{"compound": "PdNiSb4 (palladium nickel antimonide)", "space_group": "No. 14", "method": "r2SCAN", "formation enthalpy [eV/atom]": -0.24}
{"compound": "Zr12In2BiSb (zirconium indium bismuth antimonide)", "space_group": "No. 202", "method": "optPBE-vdW", "remark": "doubtful: it includes the strain energy of another functional's geometry", "formation enthalpy [eV/atom]": -0.26}
{"compound": "HfZr3Nb2V2N8", "space_group": "No. 1", "method": "r2SCAN+rVV10", "remark": "doubtful: it includes the strain energy of another functional's geometry", "formation enthalpy [eV/atom]": -1.61}
{"compound": "ZrW2O8", "space_group": "P-3m1", "method": "r2SCAN+D3(BJ)", "remark": "doubtful: it relaxed to a cell whose proportions differ from the given one's by over 8%", "formation enthalpy [eV/atom]": -2.65}
{"compound": "Pt2GaSi (platinum gallium silicide)", "space_group": "No. 11", "method": "PBEsol", "formation enthalpy [eV/atom]": -0.75}
{"compound": "TaNb3S8", "space_group": "R-3m", "method": "r2SCAN", "remark": "doubtful: it includes the strain energy of another functional's geometry", "formation enthalpy [eV/atom]": -1.19}
{"compound": "NaLiTiF6 (sodium lithium titanium fluoride)", "space_group": "No. 149", "method": "RPA@r2SCAN", "remark": "doubtful: it includes the strain energy of another functional's geometry", "formation enthalpy [eV/atom]": -3.32}
{"compound": "WTiO4 (tungsten titanium oxide)", "space_group": "No. 119", "method": "TPSS", "remark": "doubtful: it includes the strain energy of another functional's geometry", "formation enthalpy [eV/atom]": -2.36}